{"compound": "[MnCl(H₂O)₅]⁺ + Cl⁻ ⇌ [MnCl₂(H₂O)₄] + H₂O in water", "method": "r2SCAN-D4/SMD//B3LYP-D4 with 12 explicit outer waters", "remark": "the same calculation in ωB97M-V/SMD missed its lab check; the method's mean absolute error on like measurements is 1.9 log units", "log10 of the stability constant at 25 °C": 0.8}
{"compound": "[Bi(H₂O)₈]³⁺(aq) + C₆H₄O₂²⁻(aq) ⇌ [Bi(C₆H₄O₂)(H₂O)₃]⁺(aq) + 5 H₂O", "system": "ligand, in any protonation state: catecholate", "method": "r2SCAN-D4/SMD//B3LYP-D4 with no outer waters", "remark": "the same calculation in ωB97M-V/SMD missed its lab check; the method's mean absolute error on like measurements is 8.8 log units", "log10 of the stability constant at 25 °C": 40.8}
{"compound": "reaction [Fe(H₂O)₆]³⁺ + C₃H₄N₂ ⇌ [Fe(C₃H₄N₂)(H₂O)₅]³⁺ + H₂O in aqueous solution", "system": "ligand, in any protonation state: pyrazole", "method": "ωB97M-V/SMD//B3LYP-D4 with no outer waters", "remark": "this method missed its lab check; the method's mean absolute error on like measurements is 8.1 log units", "log10 of the stability constant at 25 °C": 3.2, "ΔG°_rxn(25 °C) [kJ mol⁻¹]": -18.2}
{"compound": "ligand-exchange equilibrium [Hg(NH₃)(H₂O)₅]²⁺ + NH₃ ⇌ [Hg(NH₃)₂(H₂O)₃]²⁺ + 2 H₂O in water", "method": "r2SCAN-D4/SMD//B3LYP-D4 with no outer waters", "remark": "the same calculation in ωB97M-V/SMD missed its lab check; the method's mean absolute error on like measurements is 8.8 log units", "log10 of the stability constant at 25 °C": 12.6}
{"compound": "the aqueous equilibrium [Fe(H2O)6]³⁺ + C3H5O3⁻ ⇌ [Fe(C3H5O3)(H2O)4]²⁺ + 2 H2O", "system": "ligand, in any protonation state: L-lactate", "method": "r2SCAN-D4/SMD//B3LYP-D4 with no outer waters", "remark": "the same calculation in ωB97M-V/SMD missed its lab check; the method's mean absolute error on like measurements is 8.8 log units", "log10 of the stability constant at 25 °C": 17.0}
{"compound": "ligand-exchange equilibrium [Sn(H₂O)₅]²⁺ + C₆H₅N₃ ⇌ [Sn(C₆H₅N₃)(H₂O)₃]²⁺ + 2 H₂O in water", "system": "ligand, in any protonation state: benzotriazole", "method": "PBE0-D3(BJ)/SMD//B3LYP-D4 with no outer waters", "remark": "the same calculation in ωB97M-V/SMD missed its lab check; the method's mean absolute error on like measurements is 8.8 log units", "log10 of the stability constant at 25 °C": 0.3}
{"compound": "aqueous binding of SO₃²⁻ to [Cu(H₂O)₆]²⁺ yielding [Cu(SO₃)(H₂O)₃] + 3 H₂O", "system": "ligand, in any protonation state: sulfite", "method": "LC-ωPBE-D3(BJ)/SMD//B3LYP-D4 with no outer waters", "remark": "the same calculation in ωB97M-V/SMD missed its lab check; the method's mean absolute error on like measurements is 8.8 log units", "log10 of the stability constant at 25 °C": 22.9}
{"compound": "complexation reaction [Cu(H₂O)₄]⁺ + CO₃²⁻ → [Cu(CO₃)(H₂O)₂]⁻ + 2 H₂O in water", "system": "ligand, in any protonation state: carbonate", "method": "LC-ωPBE-D3(BJ)/SMD//B3LYP-D4 with no outer waters", "remark": "the same calculation in ωB97M-V/SMD missed its lab check; the method's mean absolute error on like measurements is 8.8 log units", "log10 of the stability constant at 25 °C": 13.2}